Simulation summary

Crystal & System & Method & Remark & Energy relative to the adsorbed state F* [eV] \\
\hline
subsurface interstitial F under the Sc-terminated ScSi(010) surface & axes c < a < b, the most weakly bound atom of an adsorbed layer of 5.2 F atoms/nm² (3 per cell), with the others left on the surface, most stable site 2.15 to 4.3 Å deep & RPBE on rescaled rev-vdW-DF2 geometries & the same calculation in rev-vdW-DF2 missed its lab check on pure metals & 1.56 \\